Computed values

Compound & Method & Remark & Energy of adsorption from the free atom (negative for stable adsorption) [eV] \\
\hline
single W adatom on Mo(110) with Cr in a quarter of its top layer & DFT-PBEsol & the same calculation in r2SCAN+rVV10 missed its lab check on metal adatoms; the added element's arrangement is assumed & -7.724 \\